DFT results

DFT-PBE predicts that BaCaAu2Si2 (space group Pmm2) has a density of states N(E) averaged over approximately EF ± 0.2 eV of 0.561 states/eV per atom.
When SiC (P63mc) is measured, the bulk modulus is 216.5 GPa (6H, ultrasonic). DFT-PBE gives 6H-SiC (space group P63mc) a bulk modulus of 213 GPa.
LAK predicts that Ag4SrCS (space group P-6m2) has a density of states N(E) averaged over approximately EF ± 0.2 eV of 0.138 states/eV per atom.
HSE06@PBE predicts that WMoS3Te (space group P3m1) (-3% biaxial strain in the (0001) plane) has a computed energy gap of 1.07 eV.